First-principles data

EAM (force field) run on MoPd₇ (P6̄m2) finished: bulk modulus = 172 GPa
SevenNet-l3i5 (machine-learned potential) run on YTiF₆ (Fm3̄m) finished: bulk modulus = 86 GPa
MACE-MPA-0 (machine-learned potential) run on CuGaSiTe₄ (I4̄), constrained to the CuInSiTe₄ lattice finished: bulk modulus = 21 GPa
DFT (LDA) run on AgAl₂Se₄ (P4̄2m), constrained to the AgAl₂Te₄ lattice finished: bulk modulus = 14 GPa
AM05 run on CsK₂I₃ (P3̄m1) finished: bulk modulus = 9 GPa
DFT-PBEsol run on Ca₂VInAl₂S₈ (P4̄2m) finished: bulk modulus = 41 GPa
DFT-PBEsol run on FeRh₃Al₂ (P4/mmm) finished: bulk modulus = 216 GPa
DFT (r2SCAN) run on HfAlS2 (R-3m) finished: bulk modulus = 37 GPa
DFT-PBEsol run on ordered In₀.₅Al₀.₅BP₂ (I4̄2m) finished: bulk modulus = 108 GPa
MACE-MPA-0 (machine-learned potential) run on PbMgSn2S4 (Cmmm), on the lattice of PbMgSn2Se4 finished: bulk modulus = 31 GPa
PET-MAD-S 1.6 (machine-learned potential) run on TaTi₂Mo₁₃ (P4/mmm) finished: bulk modulus = 175 GPa
DFT (r2SCAN) run on PdGe (Cmcm), constrained to the PdSb lattice finished: bulk modulus = 39 GPa